Computed values

[TPSS] Nb2SiN (space group P4/mmm), +2.25% shear strain between [110] and [001]: DOS within ~0.2 eV of EF = 0.616 states/eV per atom, avg. Fermi velocity vF = 5.429 10⁵ m/s, E(ε) − E(0) = 1.360 meV per atom, shear stress σs = 1.405 GPa
[WC] cadmium manganese sulfide (Cd4MnS5) (space group R3m), -1% biaxial strain in the (0001) plane: calculated band gap = 0.36 eV
[DFT (LDA)] NaCl-type boron arsenide: calculated band gap = 0.00 eV; vs experiment: BAs (zincblende, F-43m): band gap = 1.82 eV
[MACE-MPA-0 (machine-learned potential)] ordered In0.5Al0.5P (space group P-4m2), -3% uniaxial strain along [001], other dimensions held (remark: without LO-TO splitting): top zone-centre optical mode = 415 cm^-1